Computed values

We ran DFT-PBEsol on Cs2BaCd2Te4 (C2/m) and found that its ΘD (elastic) is 134.8 K.
When the (110) surface of Tl2Cu2SnSe4 (Fmm2) (12.0 Å film) is calculated with DFT-r2SCAN, the surface energy per unit area is 0.16 J/m2.
We ran r2SCAN+SOC on a neutral Ta-site vacancy (9-fold site) in T2-Ta5B2Si (I4/mcm) (supercell size: 32 atoms) and found that its density of states within about 0.4 eV of the Fermi energy is 0.345 states/eV per atom.
We ran DFT-HSE06 on a (11-20)-oriented surface of Zn2WMoN4 (P-6m2) (7.2 Å thick film) (remark: doubtful: the run may have ended in a false, metastable or unconverged electronic or spin state) and found that its calculated bandgap energy is 0.00 eV.
When a (110)-oriented surface of Rh4CoGa5 (P4/mmm) (4.2 Å thick film) is calculated with DFT-r2SCAN (remark: doubtful), the work function φ is 4.82 eV.
When a (001)-oriented surface of PdCu2 (I4/mmm) (4.5 Å thick film) is calculated with vdW-DF-cx (remark: doubtful: it includes the strain energy of another functional's geometry), the surface energy per unit area is 2.21 J/m2.
We ran DFT-HSE06 on MnFe5Pt2Ni8 (P1) and found that its calculated bandgap energy is 0.00 eV.
We ran vdW-DF3-opt1 on a (10-11)-oriented surface of Pd2CuSn4 (R-3m) (11.0 Å thick film) and found that its calculated bandgap energy is 0.00 eV.
We ran DFT-PBEsol on a neutral Sn vacancy (site 2 of 2) in CaSn4Se5 (Immm) (30-atom cell, from the pure elements) and found that its formation energy is 0.97 eV.
We ran DFT-r2SCAN on a neutral Se-site vacancy (site 1 of 3) in TiSn3S5Se3 (P1) (supercell size: 24 atoms) (remark: doubtful: the average over energy may be far from the value at the Fermi level itself, and can even change the other way) and found that its density of states within about 0.4 eV of the Fermi energy is 0.107 states/eV per atom.
We ran DFT-PBEsol on a (10-10)-oriented surface of BaPt3 (R-3m) (5.2 Å thick film) and found that its density of states within about 0.2 eV of the Fermi energy is 0.830 states/eV per atom.
We ran r2SCAN+D3(BJ)-ATM on Ba2Sc2O5 (C2/c) and found that its calculated maximum gap around the Fermi energy is 3.861 eV and its calculated HOMO-LUMO gap is 3.861 eV.
When a (100) thin film of SrCuZnGe2 (~9 Å thick, indexed on the ordered crystal's axes, outermost Zn replaced by In) is calculated with DFT-r2SCAN, the density of states within about 0.2 eV of the Fermi energy is 0.404 states/eV per atom.
We ran DFT-HSE06 on TiMo3Se4Te4 (P3m1) and found that its calculated HOMO-LUMO gap is 0.027 eV.
We ran DFT-r2SCAN on Ge at the In position in RhCu2In (P4/mmm) (site fraction 1/8) and found that its unit-cell parameter a is 3.767 Å, its c-axis lattice parameter is 3.951 Å, its average distance from the dopant site to its 12 nearest neighbors is 2.651 Å and its volume change per atom is -1.188 %.
When the neutral Sb self-interstitial in Zr5Sb3 (P6_3/mcm) (supercell size: 48 atoms) is calculated with DFT-HSE06, the density of states within about 0.4 eV of the Fermi energy is 0.607 states/eV per atom.
We ran vdW-DF-C09 on Sn at the P position in AgZnPO4 (I-4) (site fraction 1/5) (remark: doubtful: it includes the strain energy of another functional's geometry) and found that its ΔE_sub is 5.04 eV.
When a neutral Co vacancy in a sheet of CoCl3 (32-atom cell) is calculated with DFT-r2SCAN, the distance between the outermost atomic planes is 2.710 Å, the average outward displacement of the defect's nearest neighbors is 0.164 Å and the largest host-atom relaxation distance is 0.188 Å.
We ran DFT-PBEsol on a neutral Al-site vacancy (next to 10 Al and 2 Mn) in MnAl5 (P-62m) (supercell size: 36 atoms) (remark: doubtful: the moment doesn't fit the electron count, so bands are partly filled on this k-mesh) and found that its cell spin magnetic moment is 2.716 μB and its maximum local spin moment is 0.844 μB.
We ran DFT-r2SCAN on a (010) film of Ta3Al (about 10 Å thick (on the ordered crystal's own axes), with In for the outermost Al) and found that its density of states within about 0.2 eV of the Fermi energy is 0.912 states/eV per atom.
We ran PBEsol+DMFT on NbCo4Ni (F-43m) and found that its largest screened d-shell local moment in the paramagnetic phase is 0.517 μB and its maximum short-time (τ = 0) d-shell moment is 1.756 μB.
We ran DFT-PBEsol on a (001)-oriented surface of Sr8Ca (I4/mmm) (11.8 Å thick film) and found that its density of states within about 0.2 eV of the Fermi energy is 1.276 states/eV per atom.
We ran DFT-r2SCAN on Au at the Zn position in ScZr2Rh4Zn (R-3m) (site fraction 1/4) and found that its density of states within about 0.4 eV of the Fermi energy is 0.509 states/eV per atom.
We ran DFT-r2SCAN on Cu at the Mn position in MnIn2GeO6 (R3) (site fraction 1/4) and found that its unit-cell parameter a is 5.298 Å, its c-axis lattice parameter is 14.04 Å, its average distance from the dopant site to its 3 nearest neighbors is 1.995 Å and its volume change per atom is -0.815 %.
We ran DFT-PBEsol on Ti at the vanadium position (5-fold site) in Ba2V2O7 (P-1) (site fraction 1/8) and found that its cell spin magnetic moment is 1 μB.
When the (110) surface of Cs2TaBr6 (Fm-3m) (3.8 Å film) is calculated with DFT-r2SCAN, the average nearest-neighbor distance is 2.804 Å, the geometric slab thickness excluding atomic radii is 3.663 Å and the minimum interatomic distance is 2.575 Å.
When a (10-11)-oriented surface of Ta6Al7 (R-3m) (4.4 Å thick film) is calculated with DFT-r2SCAN, the surface energy per unit area is 2.22 J/m2.
When SnSiBi2Te6 (P31m) is calculated with vdW-DF-C09, the volume per atom is 33.9 Å³/atom.
When a neutral vanadium-site vacancy (site 1 of 5) in V12Al3Sn (Pmmm) (supercell size: 32 atoms) is calculated with DFT-PBEsol, the density of states within about 0.4 eV of the Fermi energy is 1.250 states/eV per atom.
We ran r2SCAN+SOC on Ta4V3 (P6/mmm) and found that its density of states within about 0.4 eV of the Fermi energy is 0.948 states/eV per atom.
We ran DFT-PBEsol on Li at the Ag position in Ba2AgZn4Al3 (P-4m2) (site fraction 1/4) and found that its ΔE_sub is 0.03 eV.
When Y3Bi2S (P-3m1) is calculated with DFT-PBEsol, the density of states within about 0.4 eV of the Fermi energy is 0.336 states/eV per atom.